Simulation summary

Task: estimate the GGA-PBEsol result for the tungsten molybdenum oxide WMoO₆ [P2₁, monoclinic] (+3% uniaxial strain parallel to [100]).
Answer: electron band mass 0.38 m_e

Task: estimate the PET-OMat-S (machine-learned potential) result for intermetallic W₂Cu₃Co₃ [Amm2, orthorhombic].
Answer: ΔHf 0.22 eV per atom

Q: What does HSEsol give for the calcium indium arsenide Ca₃In₂As₄ [Pnnm, orthorhombic] ((010) in-plane biaxial strain of +3%)?
A: The computed minimum direct band gap is 0.639 eV.

Q: What does GGA-PBEsol give for Al₂NP [R3m, rhombohedral] (+2% uniaxial strain parallel to [11̄00])?
A: The atomic volume is 15.1 Å3/atom.